{"compound": "Pb4SnSTe4", "space_group": "R-3m", "system": "-1% biaxial strain in the (10-10) plane", "method": "PBEsol", "volume [Å^3/atom]": 30.9}
{"compound": "Na₂LaBiTeS₃", "space_group": "Pm", "system": "ε_[001] = +0.5%, uniaxial", "method": "evGW@r²SCAN", "calculated energy band gap [eV]": 3.12}